Calculations on H_i in the interfacial region of HfO₂ on Si(001) (7.9 Å deep on the Si side of interface 2, lower Si(001)/HfO₂, 2 Si bonds at q = +1, 1 Si bonds at q = -1) with HISS (remark: one site in one model; its depth differs with its charge; the same calculation in HSE06 missed its lab check) yield a +1/-1 CTL with respect to the VBM of Si of 1.09 eV.
Calculations on an N vacancy with added H near the interface of Si3N4 on Si(001) (0.3 Å into the amorphous Si3N4 from interface 1) with TASK (remark: one site in one model; a metastable level in HSE06; the passivant doesn't stay bonded at the defect; the defect moves or rebonds away from this site; includes a wider rearrangement of the stack; the same calculation in HSE06 missed its lab check) yield a +2/+1 CTL with respect to the VBM of Si of 0.53 eV.
With TASK, we obtain for a near-interface Si vacancy in SiO₂/Si(111) (site with 4 bonded Si neighbours, 1.9 Å into Si from interface 1) (remark: one site in one model; one charge is only metastable; the same calculation in HSE06 missed its lab check) a +2/+1 CTL with respect to the VBM of Si of -0.30 eV.
With TASK, we obtain for a Si vacancy with added 3 H near the interface of Si₂N₂O on Si(001) (depth in Si = 3.5 Å, relative to interface 1) (remark: one site in one model; one charge is only metastable; an unsure charge correction; the same calculation in HSE06 missed its lab check) a +3/+2 CTL with respect to the VBM of Si of -0.51 eV.